A knocked-on arsenic atom in cubic aluminum arsenide (space group F4̄3m) (bonded to 4 Al, 144-atom cell at 0 K, kicked along [-0.2 -1 -0.57], 29° from pointing at a bonded neighbour, on a line that passes 1.2 Å from the Al atom 2.1 Å ahead, one trajectory after a recoil of 29.7 eV) was studied in r2SCAN molecular dynamics, where its time of maximum E_pot equals 155.3 fs, its PKA displacement magnitude Δr at maximum E_pot equals 4.75 Å, its minimum Al–Al pair separation r_min attained in the simulation box equals 2.31 Å, its shortest Al-As interatomic distance in the supercell during the trajectory equals 1.77 Å and its minimum As–As pair separation r_min attained in the simulation box equals 1.92 Å.